First-principles data

Mn2Na2As2O [No. 139] / r2SCAN / shortest Mn–O distance 2.06 Å / shortest Na–O distance 2.49 Å / shortest Mn–As distance 2.65 Å
La4Co2Cu intermetallic [No. 63] / r2SCAN / shortest La–Co distance 2.64 Å / shortest La–Cu distance 3.09 Å